crystal  symmetry  functional  total DOS at the Fermi energy calculated with SOC [per eV per atom]
Np₂MnNiS₅  No. 36  DFT-r2SCAN  0.58
Bi₆AgBa₃Se₁₃  No. 11  r2SCAN+rVV10  0.28